* Ba4Cu2P3Cl3 in No. 12: GGA-PBEsol effective mass of electrons 0.42 m0
* TiWO5 in Pmc21, +1% biaxial strain in the (001) plane: GGA-PBE (remark: doubtful) effective mass of electrons 1.41 m0
* ZnSnBr6, sheet, +1% biaxial strain in its plane: RPBE+D3 (remark: doubtful: the differences between the cells may be largely numerical noise or rounding) effective mass of electrons 1.20 m0
* MnI2, sheet: GGA-PBE (remark: doubtful) effective mass of electrons 0.94 m0
* Cu2GaBiSe4 in No. 82: GGA-PBE (remark: doubtful) effective mass of electrons 0.33 m0
* Sr3SeTe2 in No. 187: r²SCAN effective mass of electrons 0.52 m0
* alpha-CsSO2F in Pnma, -2% biaxial strain in the (001) plane: WC effective mass of electrons 3.57 m0
* B3N2P in No. 44, +1.6% uniaxial strain along [100]: mBJ effective mass of electrons 0.38 m0
* cubic BaTiO3: GGA-PBEsol effective mass of electrons 0.57 m0 [experimental value: BaTiO3 (P4mm): electron mass 6.5 m_e]
* Li2PbTiO4 in No. 119, at 6 GPa: LDA+U (remark: doubtful) effective mass of electrons 0.87 m0
* ordered ZnS0.5Se0.5 in No. 156, +1.5% biaxial strain in the (0001) plane: GGA-PBEsol effective mass of electrons 0.14 m0
* ordered GaP0.2As0.8 in No. 82: PBE+D3(BJ) effective mass of electrons 0.03 m0